Calculated properties

Tl3GeTe3 [R-3] / HSE06 / theoretical min. direct gap: 1.13 eV
Mn2AlTi3O8 [R-3m] / r²SCAN / cell volume per atom: 10.8 Å3/atom
CsTlPb [Cm], spin polarisation off / r²SCAN / D<sub>calc</sub>: 6.61 g/cc / atomization energy per atom: 2.07 eV atom⁻¹
Fe2(OH)F5 [C2] / r2SCAN+U / maximum local magnetic moment: 4.06 Bohr magnetons / J<sub>s</sub>: 0.00 T / E(lowest non-FM order) − E(FM): -130 meV per magnetic atom